compound & symmetry & system & method & remark & result & measured \\
\hline
AgLiMnAsTe$_4$ & I$\bar{4}$, #82 & - & r2SCAN+SOC & - & near-Fermi-level density of states (DOS, window half-width ≈ 0.4 eV) 0.224 states/eV per atom; largest local spin magnetic moment μ$_{spin}$ 4.081 μB; highest atom-resolved orbital moment m$_L$ in absolute value 0.037 μB & - \\
Fe2CoPt3Ni2 & Pmmm & neutral Ni vacancy (next to 4 Co, 4 Fe and 4 Pt), 32-atom cell & r2SCAN meta-GGA & - & near-Fermi-level density of states (DOS, window half-width ≈ 0.4 eV) 0.487 states/eV per atom; spin polarisation in the vicinity of the Fermi level -45.21 %; net spin magnetic moment per cell 44.4 μB; largest local spin magnetic moment μ$_{spin}$ 3.385 μB & - \\
Ti3Cu3O & Fd-3m & Se substituting for O, 1 in 4 & r2SCAN meta-GGA & - & near-Fermi-level density of states (DOS, window half-width ≈ 0.4 eV) 0.882 states/eV per atom & - \\
UAl$_2$ & Fd$\bar{3}$m, #227 & strontium atom occupying a uranium lattice site (Sr$_{U}$), 1 in 8 & r2SCAN meta-GGA & - & near-Fermi-level density of states (DOS, window half-width ≈ 0.4 eV) 0.943 states/eV per atom; spin polarisation in the vicinity of the Fermi level 48.04 %; largest local spin magnetic moment μ$_{spin}$ 2.740 μB & - \\
Mn$_3$Ge & P6$_3$/mmc, #194 & - & r2SCAN meta-GGA & - & near-Fermi-level density of states (DOS, window half-width ≈ 0.4 eV) 0.696 states/eV per atom; spin polarisation in the vicinity of the Fermi level -28.39 %; largest local spin magnetic moment μ$_{spin}$ 3.549 μB & ordered moment = 2 μB (hexagonal, for Mn, neutron diffraction) \\
Hf$_3$Te$_2$ & I4/mmm, #139 & sulfur atom occupying a tellurium lattice site (S$_{Te}$), 10% S & SOGGA11 & - & near-Fermi-level density of states (DOS, window half-width ≈ 0.4 eV) 0.535 states/eV per atom & - \\
LaNiGe & P6$_3$/mmc, #194 & neutral lanthanum-site vacancy (V$_{La}$), 24-atom cell & HSE06 hybrid DFT & - & near-Fermi-level density of states (DOS, window half-width ≈ 0.4 eV) 0.738 states/eV per atom & - \\
Ca6MgGa & C2/m & Zn substituting for Ga, 1 in 4 & PBEsol+D3(BJ) & - & near-Fermi-level density of states (DOS, window half-width ≈ 0.4 eV) 0.918 states/eV per atom & - \\
ordered HfS$_{0.5}$Te$_{1.5}$ & Pm, #6 & arsenic atom occupying a tellurium lattice site (As$_{Te}$) (site 2 of 3), 1 in 12 & r2SCAN meta-GGA & - & near-Fermi-level density of states (DOS, window half-width ≈ 0.4 eV) 0.199 states/eV per atom & - \\
TiBiAl$_2$O$_6$ & R3, #146 & hafnium atom occupying a titanium lattice site (Hf$_{Ti}$), 1 in 4 & vdW-DF2 & - & near-Fermi-level density of states (DOS, window half-width ≈ 0.4 eV) 0.233 states/eV per atom; spin polarisation in the vicinity of the Fermi level 92.05 %; net spin magnetic moment per cell 3.999 μB; largest local spin magnetic moment μ$_{spin}$ 1.131 μB & - \\
C15 ZrCo$_2$ & Fd$\bar{3}$m, #227 & hafnium atom occupying a zirconium lattice site (Hf$_{Zr}$), 1 in 8 & HSE06 hybrid DFT & - & near-Fermi-level density of states (DOS, window half-width ≈ 0.4 eV) 0.815 states/eV per atom & - \\
double perovskite Ca$_3$ReO$_6$ & - & - & r2SCAN+D3(BJ) & - & near-Fermi-level density of states (DOS, window half-width ≈ 0.4 eV) 0.247 states/eV per atom; spin polarisation in the vicinity of the Fermi level 89.47 %; largest local spin magnetic moment μ$_{spin}$ 0.529 μB & - \\
MoIr$_3$ & P6$_3$/mmc, #194 & indium atom occupying an iridium lattice site (In$_{Ir}$), 1 in 18 & DFT (PBEsol) & - & near-Fermi-level density of states (DOS, window half-width ≈ 0.4 eV) 0.681 states/eV per atom & - \\
ZrAgZn$_2$ & Fm$\bar{3}$m, #225 & - & TM & - & near-Fermi-level density of states (DOS, window half-width ≈ 0.4 eV) 0.423 states/eV per atom & - \\
CsPd$_2$F$_5$ & C2/m, #12 & neutral helium in an interstitial position (He$_{i}$), 32-atom cell & r2SCAN meta-GGA & doubtful: the cells may differ in a second way, such as a distortion that only some of them made, so their differences needn't come from the stated change & near-Fermi-level density of states (DOS, window half-width ≈ 0.4 eV) 0.260 states/eV per atom & - \\
Ti2Pt2SSe7 & P3m1 & Cl substituting for Se (site 6 of 7), 1 in 21 & rev-vdW-DF2 & - & near-Fermi-level density of states (DOS, window half-width ≈ 0.4 eV) 0.386 states/eV per atom & - \\
beta-Ti3Au & Pm-3n & Er substituting for Ti, 1 in 24 & PBEsol+U & - & near-Fermi-level density of states (DOS, window half-width ≈ 0.4 eV) 1.216 states/eV per atom; spin polarisation in the vicinity of the Fermi level -5.90 %; net spin magnetic moment per cell 2.557 μB; largest local spin magnetic moment μ$_{spin}$ 2.365 μB & - \\
VWIr$_2$ & Imma, #74 & - & BLYP & - & near-Fermi-level density of states (DOS, window half-width ≈ 0.4 eV) 0.716 states/eV per atom & - \\
Sr$_2$Au$_4$Ge$_3$As & P$\bar{4}$m2, #115 & neutral gold-site vacancy (V$_{Au}$) (site 1 of 3), 30-atom cell & TM & - & near-Fermi-level density of states (DOS, window half-width ≈ 0.4 eV) 0.409 states/eV per atom & - \\
Sr$_2$CaAu$_4$Ga$_3$ & P$\bar{4}$m2, #115 & neutral strontium-site vacancy (V$_{Sr}$), 30-atom cell & r2SCAN+SOC & - & near-Fermi-level density of states (DOS, window half-width ≈ 0.4 eV) 0.457 states/eV per atom & - \\
HfTiTa2Si2 & Fmm2 & - & optB88-vdW & - & near-Fermi-level density of states (DOS, window half-width ≈ 0.4 eV) 0.555 states/eV per atom & - \\
Ru$_7$Rh$_2$Pt$_5$ & P3m1, #156 & gold atom occupying a platinum lattice site (Au$_{Pt}$) (site 2 of 5), 20% Au & r2SCAN meta-GGA & - & near-Fermi-level density of states (DOS, window half-width ≈ 0.4 eV) 1.105 states/eV per atom & - \\
Ca$_3$ZnAl$_3$Ge$_2$ & P31m, #157 & arsenic atom occupying a germanium lattice site (As$_{Ge}$), 1 in 6 & DFT-LDA & - & near-Fermi-level density of states (DOS, window half-width ≈ 0.4 eV) 0.338 states/eV per atom & - \\
Nb$_3$Zn & Pm$\bar{3}$n, #223 & - & HSE12s & - & near-Fermi-level density of states (DOS, window half-width ≈ 0.4 eV) 1.019 states/eV per atom & - \\